First-principles data

silicon vacancy defect on the (101) surface (Si termination) of C11b-structured WSi2, ideal cut, lowest-energy termination | RPBE + transition-state theory with r2SCAN vibrations (remark: the same calculation in r2SCAN missed its lab check on pure metals' adatoms; this ideal face wouldn't be stable in equilibrium) | log10 of the defect diffusion coefficient in cm²/s at 300 °C perpendicular to [010] -13.0
monoclinic HfO2 in P21/c, Si on Hf's site next to W on Hf's site, net spin 1 μB at charge +3 and 0 μB at charge +2 | r2SCAN (remark: the same atoms are lower as another defect; one charge would lose its carrier to a band; the host also self-traps holes; from an extrapolated curve; such barriers missed their lab check, and real ones can be far lower) | classical barrier for hole capture at charge state +2 (configuration-coordinate diagram) 0.49 eV | non-radiative hole-capture barrier by Marcus theory, starting from charge state +2 0.49 eV
α-quartz SiO2, As–Al defect pair (As_Si–Al_Si), net spin 1 μB at charge +1 and 0 μB at charge 0 | r2SCAN (remark: such energies were too low in their lab check) | vertical emission energy for radiative electron capture at charge state +1 5.96 eV | Franck-Condon photoionization energy for hole release from charge +1 0.64 eV
aqueous-phase scission of the gallium–oxygen bond in GaCl2(H2O)-OGa(OH)2(H2O) (a molecular model for Ga2O3) by H3PO4, 3 further explicit waters, etchant at 1 mol/L, a path on which the metal first binds the new group | PBE0-D3(BJ)/SMD//B3LYP-D4 (remark: this method missed its lab check; a structure keeps a stray imaginary mode; the metal has fewer neighbors than in many solids, so may react far more easily than its film; the metal may hold too few waters; ωB97M-V's barriers on metals are below measured ones; forms with a further bridge, which can be much lower, were left out) | activation free energy at 25 °C (largest rise from the reactants or any earlier minimum) 38.2 kJ/mol | log10 of the reaction rate per bond in 1/s from the Eyring equation at 25 °C with 1 M etchant 6.1
Cd substituting for Ti at the (11-21)[1-100] symmetric tilt grain boundary in hcp Ti, one Cd atom per 0.25 nm² of boundary, pulled along its normal at 0 K with the lateral lattice held, 36-site bicrystal 5.1 Å across at its narrowest with boundaries 13 Å apart, strain counted from the clean bicrystal's length, tension positive | PBEsol (remark: a lower structure of the boundary may exist; the cell's two boundaries interact; the boundary hardly binds this guest, so it's unlikely to reach this coverage) | normal stress σ at a strain of 18% 15.4 GPa | normal stress σ at a strain of 21% 16.1 GPa | normal stress σ at a strain of 22.5% 16.2 GPa
clean (0001) surface of ruthenium, band of the Al-O stretch of O bonded to Al, C and Ru (one mode per cell) at the reacting site after the step AlMe2(OiPr) → AlMe(OiPr)* + Me*, 1.0 nm² cell | rev-vdW-DF2 (remark: not checked against measurements; the product may have lower forms) | IR intensity per cell from the dynamic dipole normal to the surface 1.7 km/mol
product complex of the gas-phase abstraction MoH2(EtCp)2 + H → MoH(EtCp)2 + H2, doublet | PBE0-D3(BJ)//ωB97X-D3(BJ) (remark: not checked against measurements) | H(298 K) − ΣH(free reactants, 298 K) -146.6 kJ/mol
polar o-phase (Pca21) Hf0.5Zr0.5O2 (001) film with 8 layers of metal ions and vacuum on both sides, polar axis c, Hf and Zr in alternate planes, with 2 H2O taken up on each face per 26 Å² cell, faces named by its polarization as cut | r2SCAN+rVV10 (remark: this method missed its lab check; the film left that phase as it relaxed, and what it became depends on the search; rough, as the bare film leaves this phase) | average adsorption energy E_ads per H2O molecule, referenced to the clean slab (negative if favourable) -1.573 eV